{"compound": "Ba2Ag2NiO2Se2", "space_group": "I4/mmm", "system": "Ag migration by the vacancy mechanism, charge: 1, path: the easiest", "method": "HSE06 on a learned potential's paths", "migration energy [eV]": 0.15}
{"compound": "F6 Pd1 Rb2", "space_group": "Fm-3m", "system": "Liᵢ", "method": "r2SCAN with HSE06 band edges", "remark": "further charges may be stable; Its formation energy is below zero at every Fermi level, so either the crystal takes up this defect in bulk, or a competing phase that would limit it isn't listed", "number of unpaired electrons in the +1 charge state": 0.00, "number of unpaired electrons in the 0 charge state": 1}
{"compound": "delta-GaSe", "space_group": "P63mc", "system": "(0001) surface, ending in Se over Ga", "method": "r2SCAN+rVV10", "averaged surface energy E_surf [J/m²]": 0.13, "cleavage energy Ecl [meV Å⁻²]": 16.0, "half the trace of the mean surface stress tensor (tensile positive) [N/m]": 0.1}
{"compound": "příbramite (CuSbSe₂)", "space_group": "Pnma", "system": "Sbᵢ, defect formation energy minimized over growth conditions", "method": "r2SCAN+rVV10 with HSE06 band edges", "remark": "further charges may be stable", "energy of formation for net charge +3 with the electron chemical potential at the VBM [eV]": 0.33, "energy of formation for net charge +1 with the electron chemical potential at the VBM [eV]": 1.30}
{"compound": "Rh1 Sm1 Sn1", "space_group": "P-62m", "system": "Ru at infinite dilution", "method": "r²SCAN", "remark": "it replaces Rh", "solution enthalpy at the solid solubility limit [eV]": 0.01, "volume change ΔV [Å³ per solute atom]": -0.3}
{"compound": "Nb2 Ni1 Se6", "space_group": "C2/m", "method": "r2SCAN+rVV10", "geometric thickness of one layer (without vdW radii) [Å]": 3.78, "interlayer distance in the bulk crystal [Å]": 6.24, "shortest interlayer contact distance d_min [Å]": 3.52}
{"compound": "O2 Zr1", "space_group": "P4₂/nmc", "system": "V_O", "method": "r2SCAN with HSE06 band edges", "remark": "further charges may be stable", "(+2/0) defect level above the top of the valence band [eV]": 4.48, "(+2/0) defect level below the bottom of the conduction band [eV]": 1.22}
{"compound": "r-BS(0001) surface", "space_group": "R-3m", "system": "outermost layer S, subsurface B, from the bulk band edges", "method": "HSE", "valence band maximum below the vacuum level [eV]": 5.6}